- Ba2ScCAs (space group P-6m2), (11-20) surface, 4.2 Å film: PBE density of states within about 0.2 eV of the Fermi energy 0.733 states/eV per atom
- (100) AgCuAl surface (space group Imm2), slab thickness = 4.5 Å: LDA (remark: doubtful) density of states within about 0.2 eV of the Fermi energy 0.386 states/eV per atom
- (100) Hf3NbN4 surface (space group C2/m), slab thickness = 5.2 Å: r²SCAN density of states within about 0.2 eV of the Fermi energy 0.714 states/eV per atom
- AgP2VSe6 (space group C2): rev-vdW-DF2 (remark: doubtful: the cell's symmetry or starting geometry may have kept it from a lower structure) density of states within about 0.2 eV of the Fermi energy 0.495 states/eV per atom, spin polarization ratio near the Fermi energy 99.93 %
- (100) Mo3Ag2 surface (space group C2/m), slab thickness = 13.6 Å: r²SCAN density of states within about 0.2 eV of the Fermi energy 0.645 states/eV per atom
- Sc2Pb, (10-10) slab, thickness ≈ 9 Å, Hf substituted for the outermost Sc: WC density of states within about 0.2 eV of the Fermi energy 1.536 states/eV per atom
- TiMoTe4 (space group Pmn2_1), nanosheet, 1 layer thick: vdW-DF-cx density of states within about 0.2 eV of the Fermi energy 0.788 states/eV per atom
- (100) IrGa3 surface (space group P4_2/mnm), slab thickness = 9.7 Å: PBEsol density of states within about 0.2 eV of the Fermi energy 0.410 states/eV per atom
- (001) FeB surface (space group Pnma), slab thickness = 5.9 Å: revPBE density of states within about 0.2 eV of the Fermi energy 0.585 states/eV per atom, spin polarization ratio near the Fermi energy -50.29 %, maximum spin magnetic moment on a single atom 1.946 μB
- (11-20) CrNbC2 surface (space group P-6m2), slab thickness = 5.8 Å: r²SCAN (remark: doubtful) density of states within about 0.2 eV of the Fermi energy 0.843 states/eV per atom
- Ni2Cu3Al5 (space group Cm), (010) surface, 6.0 Å film: r²SCAN density of states within about 0.2 eV of the Fermi energy 0.457 states/eV per atom
- TiGePTe2 (space group R3m), nanosheet, thickness of 2 layers: LDA density of states within about 0.2 eV of the Fermi energy 0.439 states/eV per atom
- (100) LuNi2B2C surface (space group I4/mmm), slab thickness = 3.4 Å: PBE density of states within about 0.2 eV of the Fermi energy 0.514 states/eV per atom
- (11-20) VTaC2 surface (space group R-3m), slab thickness = 6.2 Å: r²SCAN density of states within about 0.2 eV of the Fermi energy 0.522 states/eV per atom
- (100) In2GaTe3 surface (space group Immm), slab thickness = 4.3 Å: LDA density of states within about 0.2 eV of the Fermi energy 0.506 states/eV per atom
- Ta2WN3, (10-10) film, about 9 Å thick (on the ordered crystal's own axes), with P for the outermost N: PBEsol density of states within about 0.2 eV of the Fermi energy 0.562 states/eV per atom
- NaO2, (010) slab, thickness ≈ 8 Å, N substituted for the outermost O: PBEsol density of states within about 0.2 eV of the Fermi energy 1.031 states/eV per atom
- MoReSe4 (space group Cm), nanosheet, 1 layer thick: PBE density of states within about 0.2 eV of the Fermi energy 0.425 states/eV per atom
- alpha-Sn (space group Fd-3m): PBE (remark: doubtful) density of states within about 0.2 eV of the Fermi energy 0.046 states/eV per atom
- Rh (space group Fm-3m), (110) surface, 8.0 Å film: PBE density of states within about 0.2 eV of the Fermi energy 1.606 states/eV per atom
- (010) Ta2NbN3 surface (space group Imm2), slab thickness = 9.0 Å: PW91 density of states within about 0.2 eV of the Fermi energy 0.520 states/eV per atom
- NiCu, (001) slab, ~8 Å slab cut parallel to the {311} planes of the cubic parent structure: LDA density of states within about 0.2 eV of the Fermi energy 1.228 states/eV per atom
- (001) MnP-type NiSi surface, slab thickness = 8.4 Å: r²SCAN density of states within about 0.2 eV of the Fermi energy 0.481 states/eV per atom
- HfZrCN (space group P4/mmm), (110) surface, 9.2 Å film: PBE density of states within about 0.2 eV of the Fermi energy 0.201 states/eV per atom
- Hf2CN (space group Pmmn), (010) surface, 6.8 Å film: PBEsol density of states within about 0.2 eV of the Fermi energy 0.210 states/eV per atom
- AlGaAs2 (space group P4/mmm): SCAN density of states within about 0.2 eV of the Fermi energy 0.504 states/eV per atom
- O1-CoO2: PBE+D3(BJ) (remark: doubtful: the pseudopotential, basis or grid may have caused an error) density of states within about 0.2 eV of the Fermi energy 0.815 states/eV per atom, spin polarization ratio near the Fermi energy -62.80 %, maximum spin magnetic moment on a single atom 0.671 μB
- ZrTa2C3 (space group P-3m1), (11-20) surface, 9.6 Å film: r²SCAN density of states within about 0.2 eV of the Fermi energy 0.335 states/eV per atom
- (010) FeTeS surface (space group P2_1/c), slab thickness = 8.9 Å: LDA (remark: doubtful) density of states within about 0.2 eV of the Fermi energy 0.724 states/eV per atom
- (001) Fe surface (space group Fm-3m), slab thickness = 13.6 Å: LDA (remark: doubtful) density of states within about 0.2 eV of the Fermi energy 1.854 states/eV per atom
- SnPbS2, (110) film, about 12 Å thick ({100} on the underlying cubic axes), with Hg for the outermost Pb: rev-vdW-DF2 density of states within about 0.2 eV of the Fermi energy 0.279 states/eV per atom
- (11-20) HfTiN2 surface (space group P-6m2), slab thickness = 7.6 Å: PBEsol density of states within about 0.2 eV of the Fermi energy 0.612 states/eV per atom